Computed values

Ta6Nb5Sb in Immm
functional: DFT-r2SCAN
unscreened plasma frequency: 3.07 eV
vF,rms: 2.47 ×10⁵ m/s
product of resistivity and mean free path: 14.2 ×10⁻¹⁶ Ω m²
minimum plasma energy ħω_p: 2.94 eV
maximum Drude plasma frequency: 3.15 eV
figure of merit ρλ along the optimal transport axis: 14.0 ×10⁻¹⁶ Ω m²

YRhCuAu in Pmmm
functional: DFT-r2SCAN
intensity reflection coefficient at 450 nm: 58 %
intensity reflection coefficient at 550 nm: 59 %
intensity reflection coefficient at 633 nm: 59 %
intensity reflection coefficient at 650 nm: 59 %

scheelite-type lanthanum arsenate
functional: DFT-r2SCAN
formation energy relative to the convex hull: 8 meV atom⁻¹
atomization energy per atom: 5.63 eV atom⁻¹
density ρ: 5.77 g/cc

Sr4Au in Pm-3m
functional: DFT-r2SCAN
volume per atom: 47.9 Å³/atom

CeMn4S8 in R-3m
functional: DFT-r2SCAN
Js: 0.079 T
electron spin polarisation at εF: -43 %

SrAl2S4 in Cccm
functional: DFT-r2SCAN
elastic tensor component C11: 127 GPa
elastic tensor component C12: 20.6 GPa
elastic tensor component C13: 20.7 GPa
elastic tensor component C22: 61.2 GPa
elastic tensor component C23: 21.6 GPa
elastic tensor component C33: 64.2 GPa

K3Li2IO6 in C2/m
functional: DFT-r2SCAN
E(VB) − E(VB−1): 0.16 eV

Cs3TaSe4 in Pnma
functional: r2SCAN+rVV10
electron effective mass: 2.30 m0